- Br in place of one Ti atom in the top plane of the Ti(0001) surface, Br relaxes off the site: BEEF-vdW on rescaled rev-vdW-DF2 geometries (remark: the same calculation in rev-vdW-DF2 missed its lab check on pure metals; magnetic, but relaxed without spin; metastable, as the impurity lies lower away from the site) substitutional formation energy E_f (μ_Br from gaseous HBr minus 1/2 H₂, μ_Ti from bulk solid Ti) -2.01 eV, energy of the impurity at this site relative to the same kind of site 4.5 Å deep (negative means more stable here) -3.10 eV
- CuAu (P4/mmm, #123), coherent twin interface on the (111) plane: PBEsol on r2SCAN geometries (remark: not checked against measurements) fault energy per unit area 8.5 mJ/m²
- RhAl (Pm3̄m, #221), substitutional Zr on the Rh sublattice at an anti-phase boundary on (110), displacement vector 1/2[11̄1], after lateral displacement from the ideal structure: PBEsol on r2SCAN geometries (remark: not checked against measurements) segregation energy at the site closest to the fault plane (negative = bound) -1.345 eV
- Mo₃Si (Pm3̄n, #223), bound O–vacancy pair, with the vacancy on the Si site,, O next to 4 Mo, one Mo atom moved from its own site to a site of Si, including the vacancy's formation, O taken from H2O with release of H2, removed Si referred to the pure element: r2SCAN meta-GGA (remark: not checked against measurements) dissolution energy neglecting zero-point vibrations 4.60 eV, dissolution energy including zero-point vibrational energy 4.38 eV